Calculated properties

1. monoclinic Ta₂W₂Mo in No. 12: HSE V/N 16.5 Å3/atom